tetragonal BaMg2AgGe in I4mm, #107, point defect Zn(Ge), substitution level 1/5 / LDA (remark: doubtful: it includes the strain energy of another functional's geometry) / substitutional energy 1.51 eV
tetragonal ZrTiAg in P4/nmm, #129 / r2SCAN / cell volume per atom 19.1 Å³ per atom
tetragonal TiTaCu in P4/nmm, #129 / r2SCAN / lattice parameter a 3.203 Å / c-axis length 9.048 Å
Ti5C4N in Immm / PBEsol / cell volume per atom 9.8 Å³ per atom
tetragonal Ag3Sn(100) surface in I4/mmm, #139, 6.3 Å slab / PBEsol / surface formation energy 0.93 J/m2
monoclinic Ag4In5 in C2/m, #12, point defect Pb(In) (10-fold site), substitution level 1/15 / PBEsol / lattice parameter a 10.59 Å / b lattice parameter 3.316 Å / c-axis length 11.79 Å / mean distance between the dopant and its 10 nearest neighbours 3.235 Å / ΔV/V (per-atom volumes) 1.585 %
tetragonal CoAgCu4(110) surface in P4mm, #99, 7.3 Å slab / WC (remark: doubtful: it includes the strain energy of another functional's geometry) / surface formation energy 1.90 J/m2
SrAg6Zn6 in C2/m, neutral Zn-on-Ag antisite (site 2 of 3), 26-atom cell / PBEsol / DOS within ~0.4 eV of E_F 0.317 states/eV per atom
tetragonal HfTe in P4/nmm, #129, atomically thin sheet, 1 monolayer / LDA / cleavage energy 0.47 J/m2
monoclinic In2Ga6P7As in Cm, #8, neutral point defect V(In) (next to 4 P), cell size N_atoms = 32 / PBEsol / average outward movement of the atoms coordinating the defect site -0.250 Å / largest atomic shift in the host crystal 0.317 Å
tetragonal Cs2MgI4 in I4/mmm, #139 / r2SCAN / G_Hill 5.44 GPa / Young's modulus (Voigt–Reuss–Hill average) 14.34 GPa / elastic constant C11 24.46 GPa / elastic constant C12 6.26 GPa / elastic constant C13 7.88 GPa / elastic constant C33 25.65 GPa
tetragonal FeIr4ZnGa2 in P4/mmm, #123, neutral point defect Fe(Ir), cell size N_atoms = 32 / PBEsol / DOS within ~0.4 eV of E_F 0.417 states/eV per atom / DOS spin polarization near E_F -10.58 % / cell spin magnetic moment 17.58 μB / largest local spin magnetic moment μ_spin 3.145 μB
BaWO4 in P21/m, Se substituting for O (site 2 of 3), 1 in 16 / PBEsol / substitutional energy 3.33 eV
ScIrGa in Pnma, Ge substituting for Ga, 1 in 8 / r2SCAN / substitutional energy -0.08 eV
hexagonal CrIr3 in P63/mmc, #194, neutral point defect V(Cr), cell size N_atoms = 24 / PBEsol / DOS within ~0.4 eV of E_F 0.780 states/eV per atom / largest local spin magnetic moment μ_spin 0.000 μB
NaBH4 in P42/nmc, Zn substituting for B, 1 in 8 / r2SCAN / cell spin magnetic moment 1 μB / largest local spin magnetic moment μ_spin 0.150 μB
scrutinyite (PbO2), (010) facet, 8.9 Å slab / r²SCAN+rVV10 / surface formation energy 1.25 J/m2
tetragonal LaNiRuGe2 in I-4m2, #119 / optB88-vdW / DOS within ~0.2 eV of E_F 0.615 states/eV per atom
MgLa2MnO6 in R-3, Cu substituting for Mg, 1 in 4 / LDA (remark: doubtful) / cell spin magnetic moment 11 μB / largest local spin magnetic moment μ_spin 2.863 μB
tetragonal MoGeSi(110) surface in P4/mmm, #123, 6.9 Å slab / PBEsol / surface formation energy 2.17 J/m2
MgZn5O6 in P-4m2, neutral O interstitial, 48-atom cell, from the pure elements / vdW-DF2 (remark: doubtful: it includes the strain energy of another functional's geometry) / energy of formation 2.38 eV
Pd2InAl, film, in (110) orientation,, ca. 9 Å thick / LDA / DOS within ~0.2 eV of E_F 0.364 states/eV per atom
tetragonal MgCd4Se5 in I-4, #82 / r2SCAN / average electron effective mass 0.13 m_e
K2AuAgO4 in Amm2, (010) surface, 6.4 Å film / HSE06 / computed E_g 1.58 eV
Ti3W2Zn, film, in (110) orientation,, ca. 9 Å thick / r2SCAN / computed E_g 0.00 eV
Pt5TlAs in P4/mmm, neutral Pt vacancy (12-fold site), 28-atom cell / MGGAC / DOS within ~0.4 eV of E_F 0.238 states/eV per atom
orthorhombic SrCaScAg4Ge3 in I212121, #24 / PET-MAD-S 1.6 (machine-learned potential) / bulk modulus K 65 GPa
ZrVCu2Ge4 in P4mm, Al substituting for Ge (next to 4 Cu and 4 V), 1 in 16 / LDA (remark: doubtful: it includes the strain energy of another functional's geometry) / substitutional energy -0.16 eV
CaMgS2, film, in (001) orientation,, film thickness ~8 Å, plane indexed on the ordered lattice / HSE06 / computed direct gap E_g,dir 4.194 eV
corundum-type Ga2O3, point defect Se(Ga), substitution level 1/16 / r²SCAN+D3(BJ) / cell spin magnetic moment 1 μB / largest local spin magnetic moment μ_spin 0.312 μB
tetragonal RuO2 in P42/mnm, #136, neutral point defect V(Ru), cell size N_atoms = 24 / PBEsol / DOS within ~0.4 eV of E_F 0.544 states/eV per atom
MgZrO3 in R-3, (10-11) surface, 8.8 Å film / HSE06 / ionization energy 7.39 eV